First-principles data

Q: What does revPBE give for LaRh2Si2 in I4/mmm?
A: The density of states within about 0.2 eV of the Fermi energy is 0.524 states/eV per atom.

Q: What does DFT (r2SCAN) give for WRe in Pm-3m?
A: The density of states within about 0.2 eV of the Fermi energy is 0.810 states/eV per atom.

Task: estimate the DFT (PBEsol) result for PtCu2 in Fd-3m (lattice parameters set to MgCu2 values).
Answer: density of states within about 0.2 eV of the Fermi energy 0.372 states/eV per atom

Q: What does LDA (VWN) give for θ-tantalum mononitride in P-6m2 (uniaxially strained by +2.25% along [1-100], zero transverse strain)?
A: The density of states within about 0.2 eV of the Fermi energy is 0.036 states/eV per atom.

Task: estimate the DFT (r2SCAN) result for WIr2Cu in P4/mmm (lattice parameters set to WIr2Al values).
Answer: density of states within about 0.2 eV of the Fermi energy 0.699 states/eV per atom, Fermi-surface average of v_F 5.803 10⁵ m/s, ħω_p (directional average) 7.210 eV, ħω_p,ab 7.667 eV, c-axis Drude plasma frequency 6.198 eV and direction-averaged ρλ 6.359 10⁻¹⁶ Ω m²

Task: estimate the DFT (r2SCAN) result for hcp zinc metal in P63/mmc (10 GPa).
Answer: density of states within about 0.2 eV of the Fermi energy 0.197 states/eV per atom, Fermi-surface average of v_F 11.76 10⁵ m/s, ħω_p (directional average) 8.195 eV, ħω_p,ab 7.398 eV, c-axis Drude plasma frequency 9.593 eV and direction-averaged ρλ 10.26 10⁻¹⁶ Ω m²
As measured, Zn (P63/mmc) at ambient pressure has a plasma energy of 10 eV and a plasma energy of 10.01 eV.

Task: estimate the DFT (r2SCAN) result for TaWMoRu in F-43m.
Answer: density of states within about 0.2 eV of the Fermi energy 0.693 states/eV per atom and Fermi-surface average of v_F 4.201 10⁵ m/s

Task: estimate the DFT (PBEsol) result for Cu2ZnO3 in P-3m1.
Answer: density of states within about 0.2 eV of the Fermi energy 0.681 states/eV per atom